- tetragonal AuNbTi [P4/nmm, No. 129], uniaxial strain ∥ [100]: +2.4%, transverse dimensions constant: GGA-PBEsol wavenumber of the lowest-lying optical phonon at the Brillouin zone centre (negative if imaginary) 80.06 1/cm
- cubic tetranickel nitride, -0.8% (001) biaxial strain: r²SCAN density of states within about 0.2 eV of the Fermi energy 1.363 states/eV per atom, spin polarization around the Fermi energy -64.86 %, maximum spin magnetic moment on a single atom 0.784 Bohr magnetons, strain energy E$_s$ 1.778 meV/atom, average in-plane stress (tensile positive) -3.652 GPa